We ran HSE06 on In substituting for Ti (site 2 of 2) in Bi2Ti4O11 (space group C2/m) (1 in 8) and found that its computed widest band gap in the vicinity of the Fermi level is 3.791 eV and its computed occupied-unoccupied gap is 0.000 eV. Experiment gives undoped Bi2Ti4O11 (monoclinic, C2/c) an optical gap of 3.24 eV (powder, UV-Vis diffuse reflectance).
We ran r2SCAN on tetragonal Y₃Pd₂Al (space group P4/mmm, no. 123) and found that its volume is 22 Å³/atom.
We ran r2SCAN+D3(BJ) on trigonal Hf₂S₃Se (space group P3m1, no. 156) and found that its a is 3.659 Å and its unit-cell edge length c is 23.86 Å.
When tetragonal Mg₂AgInSe₄ (space group I4̄2m, no. 121) is calculated with HSE06, the modulus of rigidity (Hill average) is 16.12 GPa, the aggregate Young's modulus Y (VRH) is 43.59 GPa, the c11 is 62.32 GPa, the c12 is 43.30 GPa, the c13 is 42.65 GPa and the c33 is 59.70 GPa.
When monoclinic Ca₃Mn₆S₂I₁₆ (space group Cm, no. 8) (middle dopant pair) is calculated with rVV10, the M_tot per cell is 28 μB, the largest on-site spin moment is 4.501 μB and the pair binding energy (negative = bound) is 0.040 eV.
When a S atom occupying a Se lattice site in a sheet of MgPSe₃ (1/24 substitution) is calculated with HSE06, the ionization potential is 6.6 eV.
We ran r2SCAN+D3(BJ) on a Mg substitutional in alpha-Sn (space group Fd3̄m, no. 227) (1/32 substitution) (remark: doubtful) and found that its electronic DOS in a window of about ±0.4 eV centered on the Fermi energy is 0.246 states/eV per atom.
When a tetragonal YOs₂Si₂(100) slab (space group I4/mmm, no. 139) (6.2 Å slab) is calculated with r2SCAN+SOC, the electronic DOS in a window of about ±0.2 eV centered on the Fermi energy is 0.731 states/eV per atom.
We ran HSE06 on monoclinic Sc₃Ni₇B₂ (space group C2/m, no. 12) and found that its electronic DOS in a window of about ±0.4 eV centered on the Fermi energy is 0.398 states/eV per atom.
When the (110) surface of Ag2PdO2 (space group C2/m) (5.6 Å film) is calculated with HSE06, the EA is 5.0 eV.
We ran r2SCAN on Sc4Cu3AgO8 (space group Imm2) and found that its heat of formation is -2.6 eV/atom.
When a Ta atom occupying a Nb lattice site in hexagonal ZrNbAlC (space group P6₃mc, no. 186) (1/8 substitution) is calculated with TM (remark: doubtful: it includes the strain energy of another functional's geometry), the ΔE_sub is 0.0 eV.
We ran PBEsol on rhombohedral CrZrCN (space group R3m, no. 160) (remark: not the ground state; without LO-TO splitting) and found that its top zone-centre optical mode is 635 cm⁻¹.
We ran r2SCAN on the (110) surface of Mn2FeAs (space group F-43m) (6.0 Å film) and found that its electronic DOS in a window of about ±0.2 eV centered on the Fermi energy is 0.566 states/eV per atom, its spin polarization near the Fermi level is 14.98 % and its largest on-site spin moment is 3.608 μB.
We ran WC on a tetragonal MgLaPd₂Al(100) slab (space group P4/nmm, no. 129) (6.4 Å slab) (remark: doubtful: it includes the strain energy of another functional's geometry) and found that its surface energy is 1.3 J m-2.
When monoclinic In₄AlP₂As₃ (space group Cm, no. 8) is calculated with HSE06, the minimum nearest-neighbour distance is 2.373 Å.